{"formula": "Cd6S5Se", "sg": "Cm", "case": "under biaxial strain of +1% in the (001) plane", "xc": "MACE-MPA-0 (machine-learned potential)", "strain-induced change in total energy [meV/atom]": 0.941, "mean in-plane stress σ∥ (positive = tensile) [GPa]": 0.557}
{"formula": "MgCdZn2O4", "sg": "Pmm2", "case": "-3% biaxial strain in the (100) plane", "xc": "MACE-MPA-0 (machine-learned potential)", "strain-induced change in total energy [meV/atom]": 13.33, "mean in-plane stress σ∥ (positive = tensile) [GPa]": -5.261}